Calculated properties

Task: estimate the rev-vdW-DF2 result for the reaction SiH₂Cl₂* → SiH₂Cl* + Cl* on Si-terminated TaSi₂(10-12) precovered with 9.2 Cl per nm² (simulation cell of 1.53 nm² in the surface plane) (remark: this method missed its lab check on clean surfaces' barriers; the layer has a lower arrangement that the search missed; the surface itself rearranges; counts from the reactant's rearranged layer; the top may be too high, as its layer is in a higher form than the reactant's; may include a further rebuilding of the surface; the layer is metastable; only an estimate, as no saddle converged).
Answer: apparent activation energy relative to the gas-phase reactant 2.45 eV

Q: What does rev-vdW-DF2 give for the reaction PtI2* → PtI* + I* on Pt(111)?
A: The length of the breaking Pt-I bond in the transition state is 3.78 Å, the imaginary frequency of the transition state (magnitude, rigid slab) is 14 1/cm, the net charge on the adsorbate at the saddle point (Bader partitioning) is 0.12 e and the ZPE correction to Ea,fwd is -0.01 eV.

Q: What does PBEsol on r2SCAN geometries give for titanium-site potassium in titanium monosilicide in No. 62 (rich limits set by the pure elements or spontaneous vacancies, ignoring other compounds) (remark: not checked against measurements)?
A: The solution energy of K under Ti-rich conditions, relative to bulk K is 6.00 eV and the solution energy of K under Si-rich conditions, relative to bulk K is 4.29 eV.

Q: What does PBEsol give for the band of the torsion of OH bonded to Si (one mode per cell) at the reacting site after the step O-H* + Hf(MeCp)2Me(OMe) → O-Hf(MeCp)Me(OMe)* + MeCpH on (101)-oriented alpha-cristobalite SiO₂ with 4.9 Q3 Si-OH surface sites per nm² (lateral cell size 1.6 nm²) (remark: such values missed their lab check in r2SCAN+rVV10; the product may have lower forms)?
A: The wave number (harmonic) is 867 1/cm.

Task: estimate the HSE06 on r2SCAN geometries result for a Ga atom (neighbours O at 1.82, 1.82, 1.86 and 1.91 Å; nearest metal Zn at 3.08 Å; 4.43 Å from the defect) at an O vacancy (charge +1; the missing O was bonded to 2 Ga and 1 Zn; nearest metals Ga at 1.6 Å, Ga at 2.0 Å, Zn at 2.4 Å, Zn at 3.1 Å and Zn at 3.2 Å) in amorphous Ga-Zn-O with Ga:Zn = 1:1 (remark: not checked against measurements; a learned potential made the glass; this method's Ga and In couplings were 30 to 70% too small in two measured radicals; the isotropic part lacks core polarization; this form is never the stable one in HSE06).
Answer: ⁶⁹Ga Fermi-contact hyperfine constant 34.3 MHz, ⁶⁹Ga hyperfine tensor eigenvalue closest to zero 31.9 MHz, gallium-69 principal hyperfine parameter A of intermediate magnitude 32.3 MHz and ⁶⁹Ga hyperfine tensor eigenvalue of greatest magnitude 38.6 MHz

Task: estimate the r²SCAN result for TiO2 in I41/amd (anatase structure, in shear on (010) along [100], other stresses relaxed) (remark: past the first instability in r2SCAN).
Answer: Ti-O bond length (most elongated bond of this type) under a shear strain of 38.5% 2.094 Å and Ti-O bond length (most elongated bond of this type) under a shear strain of 42% 2.134 Å

Task: estimate the r²SCAN result for an O atom (bonded to 1 In and 2 Ga at 1.85 to 2.13 Å) in amorphous In-Ga-O with In:Ga = 1:2 (defect-free, melt-quenched sample 6) (remark: such values missed their lab check; a learned potential made the glass).
Answer: NQCC C_Q for ¹⁷O 4.83 MHz and EFG asymmetry parameter η 0.59

Task: estimate the transition-state theory on rev-vdW-DF2//r2SCAN+rVV10 result for the reaction N-H* + SiHCl3 → N-SiHCl2* + HCl (first ligand exchange) on β-Si₃N₄(0001) with mixed NH₂ (6.0 per nm²) and NH (6.0 per nm²) termination (1.50 nm² slab cell) (remark: r2SCAN+rVV10 missed its lab check on barriers; a lower path may exist).
Answer: log10 of the rate constant in s⁻¹ from the adsorbed state at 100 °C 9.0 and log10 of the rate constant in s⁻¹ from the adsorbed state at 200 °C 9.6

Task: estimate the HSE06 on r2SCAN geometries result for an O atom (bonded to 3 In and 1 Zn at 2.12 to 2.24 Å) in amorphous In-Ga-Zn oxide (In:Ga:Zn = 3:2:1) (defect-free, quenched sample 4) (remark: such values missed their lab check; a learned potential made the glass).
Answer: NQCC C_Q for ¹⁷O 3.42 MHz

Q: What does RPBE//rev-vdW-DF2 give for CoCp(CO)2 adsorbed on Si-terminated CoSi2(111) precovered with 6.1 Co per nm² (simulation cell of 1.49 nm² in the surface plane) (remark: the same calculation in rev-vdW-DF2 missed its lab check on clean surfaces; an adsorbed state may be short-lived; it may split as it lands)?
A: The energy of adsorption (negative = exothermic) is -1.33 eV and the change in adsorption energy relative to the clean surface (positive = weaker binding) is -1.38 eV.

Task: estimate the result of a mean-field microkinetic model on r2SCAN+rVV10//rev-vdW-DF2 (worse than guessing on published processes) for thermal ALD of Cu on Cu(111) from Cu(P(CH3)3)Cp, then NH3, then H2 (doses: 10 Pa for 2 s then 100 Pa for 10 s then 100 Pa for 10 s, with 5 s purges) (remark: this model missed its lab check; the precursor already loosens a ligand as it lands; the model has no sink for the precursor's carbon, so any that stays limits growth; no sign that the precursor is stable).
Answer: ALD process window, max. temperature (50–400 °C scanned) 400 °C

Task: estimate the r2SCAN+rVV10 result for a free-standing (0001) film of 6 cation layers cut from hexagonal (P-3m1) La2O3 (indexed on a 3.9 × 3.9 × 6.1 Å cell, 2×2 cell, bare, doped with 2 Sr for La and 1 O vacancy per 53 Å² cell, dopants in the outermost cation layer) (remark: not checked against measurements).
Answer: layer-resolved mean bond-vector change on doping, cation layer 1 from the dopant side 0.57 Å, layer-resolved mean bond-vector change on doping, cation layer 2 from the dopant side 0.11 Å, layer-resolved mean bond-vector change on doping, cation layer 3 from the dopant side 0.03 Å, layer-resolved mean bond-vector change on doping, cation layer 4 from the dopant side 0.02 Å, layer-resolved mean bond-vector change on doping, cation layer 5 from the dopant side 0.01 Å and layer-resolved mean bond-vector change on doping, cation layer 6 from the dopant side 0.01 Å

Q: What does r²SCAN give for a Zn atom (bonded to 4 O; 3.90 Å from the defect) at an O vacancy holding one H (charge -1; as H on metal; the missing O was bonded to 1 In and 3 Zn; nearest metals Zn at 1.6 Å, Zn at 1.9 Å, In at 2.1 Å, Zn at 2.5 Å and Zn at 3.1 Å) in amorphous In-Zn-O with In:Zn = 1:5 (remark: such values missed their lab check; a learned potential made the glass; it may ionize in a larger cell; metals trap two of the electrons, and in HSE06 such forms are almost never as stable as charge +1)?
A: The nuclear quadrupole coupling constant C_Q of ⁶⁷Zn is 23.9 MHz and the EFG asymmetry parameter η is 0.53.

Task: estimate the optB88-vdW//rev-vdW-DF2 result for atomic H adsorbed on Al/Ni-terminated NiAl(110) precovered with 1.2 iPr-dad per nm² (1.64 nm² cell, iPr-dad: 1,4-diisopropyl-1,4-diazabutadiene) (remark: the same calculation in rev-vdW-DF2 missed its lab check on clean surfaces).
Answer: formation energy referenced to gas-phase H₂ -0.24 eV

Q: What does PBEsol ΔSCF on r2SCAN+rVV10 geometries give for a surface Zn atom (bonded to 2 F and 3 O; 1.3 Å below the adsorbate-free surface's top heavy atom) beside reacted XeF2 (split into FXe (on O) and F (on Zn)) on wurtzite ZnO(10-10) fluorinated to 11.9 F/nm² (coverage = 0.75/nm2) (remark: its lab check passed, but had no case like this; the surface is metastable, as it has a lower form; its calibration, in a metal, may not carry over; other products may be lower)?
A: The Zn 2p3/2 BE (vs. E_vac of the adsorbate-free surface, one-point calibration to experiment) is 1028.13 eV.

Q: What does HISS give for the gallium vacancy adjacent to a magnesium substitutional on gallium (V_{Ga}–Mg_{Ga}) in hexagonal gallium mononitride (overall spin moment 2 μB when the defect charge is 0, 3 μB when it is -1, metastable arrangement when it is 0) (remark: may be a broken-symmetry spin state; the spin is unsure; this method missed its lab check)?
A: The (0/1−) acceptor level above the valence band is 1.61 eV and the (0/1−) acceptor level below the conduction band is 2.45 eV.